Calculated properties

Formula & Symmetry & Case & Functional & Remark & Result \\
\hline
the reaction Co(CH2CHCH2)(CO)3(g) + 6 SiH2Cl2(g) → CoSi2(s) + 4 SiHCl3(g) + CH3CHCH2(g) + 3 CO(g) + 7/2 H2(g) & - & - & ωB97M(2) with measured sublimation enthalpies and rev-vdW-DF2's formation energy of the solid & the same calculation in ωB97M-V missed its lab check & enthalpy change of the reaction at 298 K 1.39 eV \\
bare Pd(111) & - & etch step CCl4(g) → CCl3 (on 2 Pd) + Cl (on 3 Pd), where the CCl3 is held only through its Cl, with no bond from its C to the surface (CCl4 breaking its C-Cl bond), 1.05 nm² cell & r2SCAN+rVV10 & r2SCAN+rVV10's magnetism here may be an artefact & ΔE$_{ZPE}$ for the barrier measured from the adsorbed state -0.02 eV; zero-point vibrational energy correction to the TS energy, with separated reactants as the zero of energy -0.02 eV; ZPE correction to the adsorption energy before reaction 0 eV \\
bare Ru(0001) & - & reaction [C2H5S]* + HfCl4 → Cl* + [C2H5S]HfCl3 at a full inhibitor layer of ethanethiol (bound by EtSH → C2H5S* + ½ H2; 6.3 per nm²), 1.57 nm² cell, gas at 10 Pa & transition-state theory on r2SCAN+rVV10 & not checked against measurements; from a constrained structure, not a true saddle; with estimated vibrations & log10(net TOF / s⁻¹) at 150 °C, without competing reactions -16.3; log10(net TOF / s⁻¹) at 250 °C, without competing reactions -13.3; log10(net TOF / s⁻¹) at 350 °C, without competing reactions -11.3 \\
amorphous InZnO_x (In/Zn = 5/1) & - & O atom (bonded to 3 In; to 4 In without the defect; 1.83 Å from the defect) at an O vacancy (charge +2; the missing O was bonded to 4 In; nearest metals In at 2.1 Å, In at 2.2 Å, In at 2.3 Å, In at 2.3 Å and In at 3.4 Å) & LAK on r2SCAN geometries & such values missed their lab check; a learned potential made the glass; includes a lasting rearrangement of the glass & C_Q(¹⁷O) 4.23 MHz \\
gas-phase dissociation GaMe3(C2H4)⁺ → GaMe2(C2H4)⁺ + CH3 & - & - & ωB97M-V//ωB97X-D3(BJ) & not checked against measurements & ΔE of dissociation at 0 K 0.46 eV \\
Ni(CO)$_{4}$ adsorbed on the CH$_{3}$-precovered (3.2 nm⁻²), Al/Ni-terminated NiAl(110) surface & - & 0.94 nm² cell & rev-vdW-DF2 & this method missed its lab check on clean surfaces; it may split as it lands; it binds differently on the clean surface & change in E$_{ads}$ with respect to the pristine surface (positive = less strongly bound) -1.30 eV \\
CH$_{3}$CHCH on δ-Ni$_{2}$Si(100), Ni-terminated, in the b < a < c axis setting & - & - & r2SCAN+rVV10//rev-vdW-DF2 & the same calculation in rev-vdW-DF2 missed its lab check & reaction energy of formation from gaseous CH$_{4}$ and gaseous H$_{2}$ 2.37 eV \\
methylated a-SiO$_{2}$ representing SiOCH, with surface densities of 2.8 nm⁻² for Si-CH$_{3}$ and 1.4 nm⁻² for OH & - & reaction Hhfac → hfac* + H* (by O-H scission, opening one of the surface's Si-O bonds; Hhfac = hexafluoroacetylacetone (enol)), 1.45 nm² cell, gas at 10 Pa & transition-state theory on optB88-vdW//r2SCAN+rVV10 & r2SCAN+rVV10 missed its lab check on sticking probabilities; one patch of a glass that a learned potential made; the product can fall back, so it assumes a further step that takes 1 s; the slab may have a lower form; with estimated vibrations & log10(net TOF / s⁻¹) at 150 °C, without competing reactions -15.2; log10(net TOF / s⁻¹) at 250 °C, without competing reactions -15.1; log10(net TOF / s⁻¹) at 350 °C, without competing reactions -15.0; log10(net TOF / s⁻¹) at 450 °C, without competing reactions -14.9 \\
GeS$_{2}$ (amorphous) & - & reaction Ge-S + HF → Ge-F + H-S of one molecule with one Ge-S bond, at one 2.14 Å bond picked for a low product, with the attacked Ge bonded to 3 S, and the leaving S to 2 Ge at an angle of 100° to the bond, before the molecule comes & r2SCAN+rVV10 & a learned potential made the glass & partial charge of the attacked germanium from Bader analysis 1.31 e; leaving S Bader charge -0.66 e \\
amorphous InZnO_x (In/Zn = 1/1) & - & O atom (bonded to 1 In and 3 Zn; 2.77 Å from the defect) at interstitial H (charge -1; as H on metal; nearest metals Zn at 1.7 Å, Zn at 1.8 Å, In at 2.8 Å, Zn at 2.9 Å and Zn at 3.1 Å) & DFT-r2SCAN & such values missed their lab check; a learned potential made the glass; usually not the lowest form at this charge & C_Q(¹⁷O) -2.28 MHz; quadrupole asymmetry parameter η 0.80 \\
Ca1 In1 Pt1 & Pnma, No. 62 & r2SCAN structure, axes b < a < c & DFT-r2SCAN & - & ρ₀λ product along a (constant mean free path approximation) 19.3 ×10⁻¹⁶ Ω m²; (ρ₀λ)_b, constant mean free path 11.7 ×10⁻¹⁶ Ω m²; resistivity–mean free path product for transport along c, constant-λ approximation 23.9 ×10⁻¹⁶ Ω m²; resistivity × mean free path (constant MFP, based on direction-averaged conductivity) 16.8 ×10⁻¹⁶ Ω m² \\
ZrO$_{2}$ in the tetragonal P42/nmc structure with Al replacing 6.25% of the cations, charge-balanced by vacancies on 1.56% of the O sites & - & clamped to the polar phase's (111) plane at -1% biaxial strain, in its own lowest orientation, one quasi-random Zr30Al2O63 cell & r2SCAN+rVV10 & this method missed its lab check; functionals disagree widely & ε$_{r}$^S (static, mean) 47.1; clamped out-of-plane static dielectric constant, with the fourfold axis tilted about 55° from the normal 59.3; lowest principal low-frequency permittivity at constant strain, electronic plus ionic 19.2; intermediate principal static dielectric constant (strain-clamped) 44.4; maximum principal static dielectric constant, strain-clamped 77.7 \\
one Al atom on free-standing pristine monolayer 1T-HfS2 & - & where it lands & r2SCAN+rVV10 & this method missed its lab check & distance of the atom from the monolayer mid-plane 3.08 Å \\
the aqueous cleavage of the Ta-O bond of TaO(OH)2-OTaO(OH)2 (a cluster model of Ta2O5) by acid hydrolysis with H3O⁺ & - & 1 further explicit water, etchant at 1 mol/L, hydrolysis & r2SCAN-D4/SMD//B3LYP-D4 & this method missed its lab check; rough, as its top isn't a saddle; the metal has fewer neighbors than in many solids, so may react far more easily than its film; the metal may hold too few waters; with so few waters the separated reactants lie too high, so the etchant seems too reactive; ωB97M-V's barriers on metals are below measured ones; forms with a further bridge, which can be much lower, were left out & Gibbs free energy of activation ΔG‡ at 25 °C for the greatest climb from the reactants or any previously reached minimum 53.2 kJ mol⁻¹; common logarithm of the transition-state theory (TST) rate per bond per second in 1 molar etchant at 25 °C 3.5 \\
(22-45)[1-100] symmetric tilt grain boundary of hcp Hf & - & - & DFT-r2SCAN & may depend on the cell's size & nearest-neighbor Hf-Hf distance (shortest) 2.75 Å \\
elementary step CH$_{3}$NH* + * → CH$_{3}$* + NH* on tetragonal MoSi$_{2}$(112) with Si termination & - & - & rev-vdW-DF2 & - & breaking C-N bond distance at the TS 2.27 Å; TS imaginary mode frequency with a frozen slab (absolute value) 512 cm⁻¹; total net Bader charge of the adsorbed species in the TS geometry -1.24 e; zero-point vibrational energy correction to the forward reaction barrier -0.15 eV \\